Calculations on La2Si6O15 (R-3c, no. 167) with r2SCAN yield a static dielectric constant of 7.6.
With r2SCAN, we obtain for SrCdIn (Pnma, no. 62) a flat-surface solar absorptance of 42 %, a plasmonic quality factor −ε_1/ε_2 at 300 nm of 0.86, a reflectance at 300 nm of 56 % and a daylight transmittance at a film thickness of 10 nm of 27 %.
Calculations on BaGe5 (Imma) with r²SCAN, for the best-conducting or the mean polarisation yield an E_pl of the lowest plasmon mode (best-conducting or average polarization) of 12.92 eV.
With HSE06, we obtain for Bi2CdGeO6 (Cc, no. 9) a formation energy of -1.30 eV per atom.
Calculations on RuIrInSn3 (R3m, no. 160) with linear response in PBEsol yield an electron-phonon mass enhancement parameter λ of 0.83.
Calculations on inverse perovskite LiSrH3 (Pm-3m) with HSE06 yield a calculated E_g of 2.77 eV.
Calculations on Mo2MnB4 (Immm, no. 71) with r2SCAN yield a maximum local magnetic moment of 3.22 μ_B, a magnetization of 0.00 T, an abs(P(E_F)) of 0.0 % and a magnetic energy difference ΔE = E_other − E_FM (lowest-energy other order) of -99 meV per magnetic atom.
With r²SCAN, from the optical spectrum, we obtain for Na3CaNiGe (P4/nmm) a plasma frequency of the conduction electrons of 3.47 eV.
With rev-vdW-DF2, we obtain for HfOsSi (P-62m) a net magnetization of 0.00 μB/atom.
Calculations on a (11-21)-oriented LiMgAlH6 surface (P321, no. 150) with r2SCAN yield a surface energy γ of 0.61 J m-2.
Calculations on Bi2MgI2 (R-3m, no. 166) with r²SCAN+rVV10 yield a ρ of 6.22 g/cc, a ΔE vs. competing phases of 53 meV per atom and an E_coh of 2.64 eV per atom.
Calculations on Ba4Sb2O (Cmcm, no. 63) with r2SCAN yield a hole effective mass in the heaviest direction of 5.09 m0, a splitting between the top two valence bands at the VBM of 0.00 eV, a minimum CB to CB+1 separation ΔE_min around the CBM of 0.42 eV, a minimum energy spacing between the highest and second-highest valence bands near the band edge of 0.00 eV, an absolute CBM offset between spin channels of 0.00 eV and a depth of the highest opposite-spin valence state below the valence band maximum of 0.00 eV.
With r2SCAN, we obtain for Ba3O2Te (I4/mmm, no. 139) a formation energy of -2.55 eV per atom.
With r²SCAN+rVV10, we obtain for Ba(NO2)Cl (Pmmn, no. 59) a ρ of 3.90 g/cc, a ΔE vs. competing phases of 112 meV per atom and an E_coh of 4.53 eV per atom.
Calculations on TlAgS (Pnma, no. 62) with r²SCAN+rVV10 yield a ρ of 8.58 g/cc, a ΔE vs. competing phases of 3 meV per atom and an E_coh of 3.14 eV per atom.
With a learned potential, quasi-harmonic to first order, on a structure that the potential relaxed and DFT didn't, we obtain for MoNiB (Pnma, no. 62) an orientationally averaged coefficient of linear thermal expansion α at 300 K from a machine-learned interatomic potential of 6.8 ppm/°C, an average coefficient of linear thermal expansion between 300 and 1000 K from a machine-learned interatomic potential of 7.9 ppm/°C, an average Grüneisen parameter at 300 K from a machine-learning potential of 1.83, a thermal pressure coefficient at 300 K from a machine-learning potential of 6.02 MPa/K, an axial thermal expansivity along a at T = 300 K using a machine-learned force field of 8.1 ppm/°C and a MLIP-predicted axial thermal expansion coefficient α_b at 300 K of 3.6 ppm/°C.
With HSE06, we obtain for half-Heusler lithium zinc antimonide a V/N of 21.5 Å³/atom.
Calculations on BiScKr2F6 (Fm-3m, no. 225) with r²SCAN, of the electrons alone, at long wavelengths yield a refractive index (RI) of 1.680 and a birefringence Δn of 0.000.
With r2SCAN, we obtain for La4O5S (P-3m1, no. 164) a net magnetization of 0.00 μB/atom.
Calculations on CaMgPd (P4/nmm, no. 129) (wavelength: 800, thickness: 10) with PBEsol yield a lowest plasma energy ħω_p over all polarisations of 3.51 eV, an intermediate principal plasma energy normalized to the largest of 1, a reflectance at 800 nm of 79 %, a plasmonic quality factor −ε_1/ε_2 at 800 nm of 1.38, a CIELAB lightness of 87 and a redness (a*) of -1.
Calculations on AgZrS2 (P63/mmc) with r2SCAN yield a ρ of 4.97 g/cc and an E_coh of 4.80 eV per atom.
Calculations on inverse perovskite La3InO with r2SCAN (remark: the magnetic order is undecided) yield a net magnetization of 0.04 μB/atom.
Calculations on BaCuScS3 (Cmcm, no. 63) with r²SCAN+rVV10 yield a V/N of 21.1 Å³/atom.
When RbH (Fm-3m) is measured, the density is 2.595 g/cm³ (rock-salt) and the cohesive energy is 1.82 eV per atom. Calculations on rock-salt RbH (Fm-3m) with r²SCAN+rVV10 yield a ρ of 2.73 g/cc, a ΔE vs. competing phases of -82 meV per atom and an E_coh of 1.86 eV per atom.